a shorted capacitor of polar (Pca21) Hf0.5Zr0.5O2 (001) between Ti-ended TiN(111) electrodes, 8 cation planes thick, ordered alloy, rock-salt TiN strained to fit the film, abrupt single-domain model, polarization counted from cubic fluorite, with Ta in place of all the outermost cations and 1/2 O added for each outermost cation at its top interface; r2SCAN+rVV10 (remark: not checked against measurements; such voltages were far off in lab checks, mostly with the wrong sign); built-in voltage (ΦBn,top − ΦBn,bottom)/q at D = 0: 0.64 V
4H-CSi, Cl in an interstitial position (Cl_i), 4H phase, defects with charge +1, ignoring phonon scattering by free carriers, mean over crystal directions; HSE06 (partly with r2SCAN force constants) + T-matrix and Boltzmann transport (remark: the same calculation in r2SCAN missed its lab check on dopants that give free carriers; the defect's scattering is probably a little low); defect density required to reduce the lattice thermal conductivity by 10% at 300 K: 3.9e+18 per cm³; defect density required to reduce the lattice thermal conductivity by 50% at 300 K: 8.1e+19 per cm³
NNb2 (P-31m, trigonal), O interstitial migration, along the fastest diffusion direction, in the (001) plane; r2SCAN+rVV10 + harmonic transition-state theory on rescaled r2SCAN geometries and vibrations (remark: not checked against measurements); base-10 logarithm of the diffusivity D (m²/s) at 100 °C: -30.0; base-10 logarithm of the diffusivity D (m²/s) at 400 °C: -19.3; base-10 logarithm of the diffusivity D (m²/s) at 800 °C: -14.4; diffusion activation energy Q (from the slope of the Arrhenius plot at 400 °C): 1.77 eV; base-10 logarithm of the Arrhenius prefactor for diffusion in m²/s at 400 °C: -6.0
(100)-oriented molybdenum with 7.6 × 10¹⁴ chlorine atoms/cm² added to its bare surface, recoil ejection of MoCl2 from the surface, kick along the outward normal to the group MoCl2 as a whole with ligands that it shared with its neighbours, which has 9 Mo-Mo and 2 Cl-Mo bonds to the surface and whose Mo lies 2.03 Å below the highest atom, 0.79 nm² cell at 0 K; r²SCAN; mean Mo-Mo bond length between it and the surface before the kick: 2.96 Å; mean length of its Cl–Mo bonds with the surface prior to the kick: 2.44 Å; average intra-group Mo-Cl bond length before the kick: 2.56 Å; sum of Bader charges over the group's atoms prior to recoil: -0.72 e; Bader partial charge on the recoil molybdenum atom before it is kicked: 0.39 e; mean Bader charge ⟨q_Mo⟩ of its bonding partners before the recoil: 0.17 e
ordered Hf0.5Zr0.5O2 (Pc, monoclinic), Mg-N pair (Mg_Hf–N_O), polar orthorhombic phase, Hf and Zr in alternate (001) planes, charge +2, at a 3-fold site of O, C1 symmetry, local vibrational mode: the highest of 2; PBEsol at r2SCAN's lattice (remark: its lab check passed, but had no case like this); harmonic frequency ω: 1120 cm⁻¹
amorphous InGaZnO_x (In/Ga/Zn molar ratio 1/3/6), Zn atom (bonded to 4 O at 1.93 to 1.98 Å), defect-free, melt-quenched sample 6; HSE06 on r2SCAN geometries (remark: such values missed their lab check; a learned potential made the glass); ⁶⁷Zn quadrupolar coupling constant C_Q: -16.5 MHz
monoclinic O2Zr, substitutional Rh on the Zr site (Rh_Zr), charge 0, spin 1/2, about C1 symmetry, nucleus: Rh with 6 O at 1.90 to 2.21 Å, part of the defect and with the most spin; HSE; integrated spin magnetization in the atom's Voronoi volume: 0.706 electrons; Ns↑ − Ns↓ in the atom's PAW sphere: 0.003 electrons; atomic p spin population ρp (PAW sphere): 0.003 electrons; d-orbital spin population in the atom's PAW sphere: 0.691 electrons
silicon dangling bond with two Si neighbors and one O neighbor, near the interface between Si(001) and Al2O3, 0.6 Å into the Si from interface 1, the upper (001) face of Si against Al2O3, total charge -1, reaction: Si-H + H in a bond of the channel → bare Si + H2; HSE06 + transition-state theory with a kT/h prefactor (remark: one path at one site in one model; the bonds that change differ from those named; this method missed its lab check); lg(kf/s⁻¹), ZPE-corrected, at 125 °C: -0.1; lg(kf/s⁻¹), ZPE-corrected, at 400 °C: 5.5; log10 kr (s⁻¹, ZPE-corrected, T = 125 °C): 0.5; log10 kr (s⁻¹, ZPE-corrected, T = 400 °C): 5.8
CdTe (F-43m) with Cu replacing 6.25% of the Cd atoms (9.0×10²⁰ cm⁻³), neutral dopants in a periodic supercell, lattice constants fixed at the undoped r2SCAN+rVV10 values, without SOC; LAK on r2SCAN geometries (remark: the same calculation in HSE06 missed its lab check; the mass is rough, as the band is strongly mixed); optical effective mass of holes m*_opt: 0.686 m0; unscreened plasma frequency: 1.35 eV
zero-bias MIM junction of FE HfO2(001) (Pca2_1) with W(110) on both sides, 8 cation planes thick, bcc W strained to fit the film, abrupt single-domain model, polarization counted from cubic fluorite, with 1 O added for each outermost cation at its top interface, polarized toward the top interface; PBEsol with a finer k-mesh on r2SCAN+rVV10 geometries (remark: not checked against measurements; includes any change in the interface's reconstruction); oxidation energy of the stoichiometric interface (relative to O2 at 0 K, uncorrected): -3.85 eV per O added
aqueous-phase Si–Br bond cleavage by H2O in a Si(SiH3)3–Br cluster representing silicon after halogen etching, no further explicit waters, etchant at 1 mol/L, direct path with no adduct; ωB97M-V/SMD//B3LYP-D4 (remark: this method missed its lab check; no saddle was found, so a constrained structure stands in for it); electronic energy of the transition state relative to the separated reactants (Si-O forms and Si-Br breaks): 70.2 kJ/mol
reaction Sc(MeCp)3* + H* → Sc(MeCp)2* + MeCpH* on Sc/Si-terminated ScSi(010) (axes c < a < b), MeCpH: 1-methylcyclopentadiene; rev-vdW-DF2 (remark: the saddle is only one stage's, and another may be higher; DFT didn't follow the whole path); dTS(Sc-C), breaking bond: 2.37 Å; C-H separation at the saddle point for the nascent bond: 1.53 Å; magnitude of the TS imaginary frequency with the slab atoms held fixed: 852 cm⁻¹; net Bader charge of the adsorbate at the transition state: -1.02 e; zero-point energy correction to the forward activation energy: -0.03 eV
amorphous In-Zn oxide (In:Zn = 1:3), Zn atom (bonded to 4 O at 1.92 to 2.07 Å), defect-free, quenched sample 6; HSE06 on r2SCAN geometries (remark: such values missed their lab check; a learned potential made the glass); ⁶⁷Zn quadrupolar coupling constant C_Q: -23.9 MHz
CpH* on Rh(100); rev-vdW-DF2 (remark: this method missed its lab check); surface binding energy of the adsorbate, Eb (negative if bound): -2.64 eV; E_f (vs. CH4(g), H2(g)): 3.36 eV
NTa (P-6m2, hexagonal), cleavage along a (10-10) plane decorated with B interstitials, WC-type, 1/4 B per primitive surface cell (2.95 per nm²), neutral, cleavage plane between layers spaced 1.70 Å, one side N-terminated, the other Ta-terminated; PBEsol on rescaled r2SCAN geometries (remark: not checked against measurements; may be of another magnetic state); change in the work of rigid separation from the pure host value, per boron atom: -1.77 eV; critical stress σc for rigid cleavage, estimated at the r²SCAN peak-stress opening: 59.8 GPa; relative shift of the maximum traction from the pure-crystal value, estimated at the opening of maximum traction in r2SCAN: -5.1 %
P63mc phase of GaN incorporating 2.7×10²¹ Sb atoms per cm³ in place of 6.25% of its N atoms, periodically doped with neutral impurities, r2SCAN cell parameters from before doping, excluding SOC; HSE06 on r2SCAN geometries (remark: not checked against measurements; the valence band edge is ill-defined); theoretical mean energy of the lowest Sb p level in the gap (above the valence band edge): 0.21 eV; theoretical bottom of the lowest Sb p level in the gap (above the valence band edge): -0.020 eV; theoretical top of the lowest Sb p level in the gap (above the valence band edge): 0.29 eV; filling of the lowest Sb p level in the gap: 100 %; share on Sb of the lowest Sb p level in the gap: 40 %
amorphous HfO2 and amorphous SiO2 between TiN(001) electrodes with 1.7 more O per nm², O vacancy (2.0 Å into the amorphous SiO2 from the electrode's outer plane; nearest its centre are Si at 1.1 Å, Ti at 1.9 Å and O at 2.2 Å) in a stack; PBEsol on r2SCAN geometries (remark: atoms' shifts narrowly missed their lab check; one small model of the interface; the stack has a lower, rebuilt form); initial-state N 1s XPS shift produced by the defect at a single atomic site 3.0 Å from its center: 0.07 eV; initial-state N 1s XPS shift produced by the defect at a single atomic site 3.1 Å from its center: 0.05 eV; defect-induced O 1s core-level binding energy shift (initial-state approximation, mean of 2 atoms at 3.3 Å from the defect centre): 0.01 eV; initial-state Si 2p XPS shift produced by the defect at a single atomic site 3.3 Å from its center: -0.20 eV; initial-state O 1s XPS shift produced by the defect at a single atomic site 3.4 Å from its center: -0.01 eV; initial-state Si 2p XPS shift produced by the defect at a single atomic site 3.4 Å from its center: -0.17 eV
the aqueous cleavage of the Ti-N bond of Ti(OOH)(OH)2-NHTi(OH)3 (a cluster model of titanium nitride in peroxide) by HF2⁻, 3 further explicit waters, etchant at 1 mol/L, a path on which the metal first binds the new group; PBE0-D3(BJ)/SMD//B3LYP-D4 (remark: this method missed its lab check; no saddle was found, so a constrained structure stands in for it; a structure keeps a stray imaginary mode; includes the metal's uptake of water; the metal may hold too few waters; forms with a further bridge, which can be much lower, were left out); Gibbs energy of the Ti–N cleavage transition state (TS2) at 25 °C measured from the reactants at infinite separation: -16.9 kJ mol⁻¹
gaseous V(NtBu)Cl3, name: (tert-butylimido)trichlorovanadium; r2SCAN-D4//ωB97X-D3(BJ) (remark: not checked against measurements; the ion is at best metastable); first adiabatic ionization energy: 9.16 eV
OH-terminated MgO(111) with a bridging OH density of 13.1 nm⁻², surface O atom (bonded to H and 3 Mg, and to Hf of the adsorbate; donating 2 H bonds to O; 0.4 Å above the adsorbate-free surface's top heavy atom) beside intact adsorbed Hf(NMe2)4, surface concentration Γ = 1.09 nm⁻²; PBEsol ΔSCF on r2SCAN+rVV10 geometries (remark: its lab check passed, but had no case like this); EB(O 1s) (adsorbate-free surface E_vac = 0, calibrated to one experimental line): 533.95 eV; ΔBE(O 1s) vs. the substrate peak: 1.58 eV
hydroxylated α-Al2O3(0001), with 15.3 bridging OH per nm², N atom (in a molecule with no bond to the surface; bonded to 2 C and Zr; accepting an H bond from O; one of 3 alike) of intact adsorbed ZrCp(NMe2)3, coverage 0.73 per nm²; PBEsol ΔSCF on r2SCAN+rVV10 geometries (remark: not checked against measurements); N 1s BE shift relative to the average over 3 N atoms with 2 C and one Zr neighbor in free ZrCp(NMe2)3 molecules: -0.98 eV
rhombohedral perovskite AlLaO3, N-Si pair (N_O–Si_Al), global-minimum configuration found for each charge state; HSE (remark: rough, as the host's stress is far from linear; it may have changed its form; not checked against measurements); strain-induced shift in formation energy under -2% in-plane biaxial strain on (001), q = +4, EF = E_VBM: 696 meV; change in defect formation energy at +1% strain under uniaxial stress along [100] for charge state +4, most favorable orientation, Fermi level at the VBM: -7 meV
the aqueous oxidation of the Si-Si bond of Si(OH)-Si at a corner of a ten-atom cage cut from silicon and capped with H, as on a (111) face (a cluster model of silicon) by H2SO5, 3 further explicit waters, etchant at 1 mol/L, its parts already together, multistep oxidation; ωB97M-V/SMD//B3LYP-D4 (remark: this method missed its lab check); G(reactant complex) − G(separated reactants) at 25 °C: 15.0 kJ mol⁻¹; free energy of the adduct intermediate relative to the isolated reactants at 25 °C: 81.7 kJ mol⁻¹; TS2 free energy at 25 °C referenced to infinitely separated reactants (Si-O bond making, Si-Si and O-O bond breaking, 2 H transfers): 95.7 kJ mol⁻¹; Gibbs free energy of the product complex relative to the separated reactants at 25 °C: -490.8 kJ mol⁻¹
InF3(01-12) surface, ligand transfer F* + AlCl(CH3)2 → CH3* + AlFCl(CH3), which hands CH3 to a top In atom (originally bonded to 6 F; already with 1 CH3 in place of as many F), 1.17 nm² surface cell; ωB97M-V//r2SCAN+rVV10 (remark: not checked against measurements); ΔE_ads before reaction (negative if bound): -2.36 eV; ΔE (separated reactants → separated products, most stable surface structure found): -0.18 eV